Calculated properties

Ta2AlC (P63/mmc), Zn on Ta's site / r²SCAN / Zn magnetic moment: 0 Bohr magnetons / trace of the relaxation volume tensor: -0.4 Å^3 / closest Zn-C contact: 2.33 Å / closest Zn-Al contact: 2.69 Å